β-zinc pyrovanadate [#12], at the lattice parameters of Zn₂As₂O₇; PBE; hole conductivity effective mass (directional harmonic mean) 2.207 m0
Cd₅Se₂Te₃ [#119]; PBE; hole conductivity effective mass (directional harmonic mean) 0.126 m0
HfSn₃O₈ (hafnium tin oxide) [#121], pressure: 7.5 GPa; PBEsol; hole conductivity effective mass (directional harmonic mean) 1.797 m0
ZnSnO2 [P4mm]; LDA (remark: doubtful); hole conductivity effective mass (directional harmonic mean) 0.982 m0
Ga₂In₄P₃As₃ [#8]; PBE (remark: doubtful: the gap is so narrow that the bands may be inverted); hole conductivity effective mass (directional harmonic mean) 0.060 m0
TiSiO₄ (titanium orthosilicate) [#3]; r2SCAN (remark: doubtful); hole conductivity effective mass (directional harmonic mean) 2.254 m0
Al₃Ga₃PAs₅ [#156]; PBE+D3; hole conductivity effective mass (directional harmonic mean) 0.184 m0
MgCd₅S₆ (magnesium cadmium sulfide) [#157], under uniaxial strain of +3% in the [0001] direction; r2SCAN; hole conductivity effective mass (directional harmonic mean) 0.482 m0; elastic strain energy 4.468 meV per atom; axial stress under uniaxial loading (tensile positive) 2.071 GPa